Computed values

With revTPSS, we obtain for Ga2Al3P4As (R3m) (lattice parameters set to In2Al3P4As values) a hole mass (harmonic mean over directions) of 0.283 m_e.
Calculations on CsGeI3 (cesium triiodogermanate) (P4/mbm) with GGA-PBE yield a hole mass (harmonic mean over directions) of 0.076 m_e.
Calculations on Sc2PbHfO6 (Pmn2_1) with RPBE yield a hole mass (harmonic mean over directions) of 1.896 m_e.
With r²SCAN+rVV10, we obtain for tetragonal lithium indate a hole mass (harmonic mean over directions) of 0.947 m_e.